First-principles data

BaSrCuO3 (Imm2), (0 1 0) facet, 4.0 Å thick
functional: PBEsol
average nearest-neighbor distance ⟨dNN⟩: 2.089 Å
film thickness (nucleus to nucleus): 2.889 Å
shortest interatomic contact: 1.860 Å

Al4PAs3 (Cm), (0 1 0) facet, 6.0 Å thick
functional: PBE
average nearest-neighbor distance ⟨dNN⟩: 2.415 Å
film thickness (nucleus to nucleus): 4.518 Å
shortest interatomic contact: 2.340 Å

Pt4SeS7 (P3m1), sheet, 3 layers
functional: PBE+D3(BJ)
average nearest-neighbor distance ⟨dNN⟩: 2.399 Å
thickness t measured between outermost atomic centres: 12.21 Å
average interlayer distance d: 4.778 Å

AuCuSn2 (Imm2), (010) surface, 15.8 Å film
functional: PBEsol
average nearest-neighbor distance ⟨dNN⟩: 2.631 Å
film thickness (nucleus to nucleus): 15.46 Å
shortest interatomic contact: 2.458 Å